DFT results

PET-MAD-S 1.6 (machine-learned potential) run on CdHg2SeTe2 in Imm2, neutral Te interstitial, 30-atom cell, from the pure elements finished: energy of formation = 1.20 eV
HSE06 run on Pb₇Bi₄Se₁₃ in P1̄, No. 2, neutral selenium vacancy (site 7 of 7), vs. pure elements, 48 atoms/cell (remark: doubtful: it includes the strain energy of another functional's geometry) finished: energy of formation = 1.77 eV
PBEsol run on In2NAs in P1, neutral As vacancy (site 1 of 3), 24-atom cell, from the pure elements (remark: doubtful: it includes the strain energy of another functional's geometry) finished: energy of formation = 1.10 eV
PET-MAD-S 1.6 (machine-learned potential) run on ScRhGa₅ in P4/mmm, No. 123, neutral gallium vacancy (12-fold site), vs. pure elements, 28 atoms/cell finished: energy of formation = 1.12 eV
r2SCAN run on SnGe in P4̄m2, No. 115, neutral germanium vacancy (next to 4 Sn), supercell of 32 atoms, under germanium-rich conditions (remark: doubtful) finished: energy of formation = 1.33 eV
r2SCAN+D4 run on Ga₃AlP₂As₂ in Pm, No. 6, neutral antisite aluminum on the gallium sublattice (site 2 of 3), vs. pure elements, 32 atoms/cell finished: energy of formation = -0.34 eV
r2SCAN run on LaNi₃GaB in P3̄1m, No. 162, neutral antisite nickel on the boron sublattice, vs. pure elements, 36 atoms/cell finished: energy of formation = 1.95 eV
mBEEF run on InGaTe3 in P1, neutral Ga-on-In antisite, 30-atom cell, from the pure elements (remark: doubtful: it includes the strain energy of another functional's geometry) finished: energy of formation = 0.08 eV
r2SCAN+D4 run on KCu₂BiCl₆ in P1̄, No. 2, neutral argon at an interstitial site, vs. pure elements, 30 atoms/cell (remark: doubtful: it includes the strain energy of another functional's geometry) finished: energy of formation = 0.48 eV
PET-OMat-S (machine-learned potential) run on SrMgCu₂ in P6₃/mmc, No. 194, neutral strontium vacancy, vs. pure elements, 32 atoms/cell finished: energy of formation = 2.26 eV
HSE06 run on Li₄NpO₅ in I4/m, No. 87, neutral lithium self-interstitial, vs. pure elements, 30 atoms/cell (remark: doubtful: it includes the strain energy of another functional's geometry) finished: energy of formation = -0.60 eV
r2SCAN run on Sr3Nb4O12 in Im-3, neutral Sr-on-Nb antisite, 38-atom cell, from the pure elements (remark: doubtful) finished: energy of formation = 1.24 eV
HSE06 run on Ba₃Bi₄O₁₂ in Im3̄, No. 204, neutral bismuth vacancy, vs. pure elements, 38 atoms/cell (remark: doubtful: it includes the strain energy of another functional's geometry) finished: energy of formation = 7.54 eV
HSE06 run on Ti₂PdAl₈ in P4/mmm, No. 123, neutral antisite titanium on the palladium sublattice, vs. pure elements, 44 atoms/cell (remark: doubtful: it includes the strain energy of another functional's geometry) finished: energy of formation = 3.13 eV
PBEsol run on FrRb₂Au₃ in P4/mmm, No. 123, neutral francium vacancy, vs. pure elements, 24 atoms/cell finished: energy of formation = 2.40 eV
HSE06 run on Ta3Au2 in I4/mmm, neutral Au vacancy, 25-atom cell, Ta-rich (remark: doubtful: it includes the strain energy of another functional's geometry) finished: energy of formation = 1.52 eV